{"formula": "S at the Ir/TiN coincidence phase boundary with (111) planes facing each other and Ti-terminated TiN", "case": "one solute atom per 1.02 nm², matched at 16:13 surface cells, rotated by 13.9°, TiN strained by 0.8% and 0.8%", "xc": "r2SCAN", "remark": "not checked against measurements; an idealized interface, with no sites tried inside the TiN; the conductor would break within itself first", "surface segregation energy E_seg^surf relative to substitution in bulk Ir, solute on the TiN fracture surface (negative if bound) [eV]": -6.30}
{"formula": "Al-doped Σ9 (114)[1-10] symmetric tilt grain boundary of fcc Ir", "case": "one solute atom per 1.25 nm²", "xc": "r2SCAN", "remark": "not checked against measurements; the parted cell's thin grains changed as it relaxed", "energy change on moving the solute from a substitutional site in bulk Ir to the free-surface site where cleavage leaves it [eV]": -0.59}